First-principles data

Compound, Symmetry, Theory, Result
monoclinic ZrTiSe₂S₄, "Pm, #6", "r2SCAN+rVV10, averaged at 300 K", average hole effective mass 1.25 m_0
LiTi2S4, C2/m, r²SCAN, formation energy from the elements -1.60 eV per atom
trigonal Lu₂HgO₂Cl₄, "P3̄m1, #164", r²SCAN, maximum phonon frequency ω_max at the Gamma point (no NAC) 540 1/cm; frequency of the most intense Raman mode in the 120–400 cm⁻¹ range 220 1/cm; Raman scattering efficiency of the strongest peak in the 120–400 cm⁻¹ range 282.4 10⁻⁹ per cm and steradian; total Raman scattering efficiency in the 120–400 cm⁻¹ range (excluding LO modes) 383.8 10⁻⁹ per cm and steradian; area of the dominant Raman band in the 120–400 cm⁻¹ window normalised to the whole-spectrum area 61 %
cubic TiTc₂Sb, "Fm3̄m, #225", r²SCAN, formation energy from the elements -0.41 eV per atom
cubic Rb₂NaInI₆, "Fm3̄m, #225", r2SCAN+rVV10, magnetization M 0.00 μB per atom
monoclinic Li₂Zn₂GeTe₅, "C2, #5", r²SCAN, average volume per atom 29.7 Å^3/atom
cubic Sc₃AlN, "Pm3̄m, #221", anisotropic Eliashberg theory in PBEsol, T_c obtained by solving the anisotropic Eliashberg equations 0.0 K
cubic Na3PSe4, I-43m, HSE06, "calculated smallest direct band-gap energy E_g,dir 2.16 eV; mass density 3.50 g/cc; ΔE vs. competing phases -18 meV per atom"